- tetragonal ZrAs2S6 (space group No. 84): GGA-PBE C44 3.91 GPa, maximum zone-centre vibrational frequency of the computational cell 443.6 cm^-1, Poisson's ratio (Voigt–Reuss–Hill average) 0.287, longitudinal sound speed in the polycrystalline material 2.867 km/s, polycrystalline transverse sound velocity 1.567 km/s, ΘD (elastic) 169.0 K
- tetragonal Sc2PBrCl2 (space group No. 123): PET-MAD-S 1.6 (machine-learned potential) C44 24.70 GPa, maximum zone-centre vibrational frequency of the computational cell 258.1 cm^-1, ΔH_mix relative to Sc2PBr3 (P4/mmm) and Sc2PCl3 (P4/mmm) 27.39 meV/atom
- NiCuAl2 (space group P4/mmm): SevenNet-0 (machine-learned potential) (remark: doubtful: it relaxed to a cell whose proportions differ from the given one's by over 8%) C44 28.48 GPa
- rhombohedral InAlS3 (space group No. 155): PET-MAD-S 1.6 (machine-learned potential) C44 36.76 GPa, Poisson's ratio (Voigt–Reuss–Hill average) 0.309, longitudinal sound speed in the polycrystalline material 6.014 km/s, polycrystalline transverse sound velocity 3.164 km/s, ΘD (elastic) 390.1 K
- In2AlAs2Sb (space group P3m1): GGA-PBEsol (remark: doubtful) C44 22.49 GPa, Poisson's ratio (Voigt–Reuss–Hill average) 0.320, hardness (Vickers, empirical estimate) 3.312 GPa, longitudinal sound speed in the polycrystalline material 4.013 km/s, polycrystalline transverse sound velocity 2.063 km/s, ΘD (elastic) 225.6 K
- rhombohedral ScAl3O6 (space group No. 146): MACE-MPA-0 (machine-learned potential) C44 106.0 GPa, maximum zone-centre vibrational frequency of the computational cell 704.1 cm^-1, Poisson's ratio (Voigt–Reuss–Hill average) 0.268, longitudinal sound speed in the polycrystalline material 9.528 km/s, polycrystalline transverse sound velocity 5.368 km/s, ΘD (elastic) 841.1 K
- trigonal In2GaPAs2 (space group No. 156): GGA-PBE C44 26.51 GPa, Poisson's ratio (Voigt–Reuss–Hill average) 0.273, hardness (Vickers, empirical estimate) 4.367 GPa, longitudinal sound speed in the polycrystalline material 4.310 km/s, polycrystalline transverse sound velocity 2.409 km/s, ΘD (elastic) 267.2 K
- rhombohedral TiCrC2 (space group No. 166): PET-OMat-S (machine-learned potential) C44 186.0 GPa, Poisson's ratio (Voigt–Reuss–Hill average) 0.210, longitudinal sound speed in the polycrystalline material 9.054 km/s, polycrystalline transverse sound velocity 5.482 km/s, ΘD (elastic) 858.0 K
- trigonal CdZn3S2Se2 (space group No. 156): MACE-MPA-0+D3(BJ) (machine-learned potential) C44 16.96 GPa
- rhombohedral PbSi2Ge2C5 (space group No. 160): PET-OMat-S (machine-learned potential) C44 119.6 GPa, maximum zone-centre vibrational frequency of the computational cell 836.9 cm^-1, ΔH_mix relative to PbSi4C5 (R3m) and PbGe4C5 (R3m) 18.61 meV/atom
- trigonal HfWN2 (space group No. 164): SevenNet-0 (machine-learned potential) C44 82.13 GPa, Poisson's ratio (Voigt–Reuss–Hill average) 0.378, longitudinal sound speed in the polycrystalline material 6.049 km/s, polycrystalline transverse sound velocity 2.679 km/s, ΘD (elastic) 409.1 K
- monoclinic ordered AlP0.5Sb0.5 (space group No. 8): SevenNet-l3i5 (machine-learned potential) C44 25.84 GPa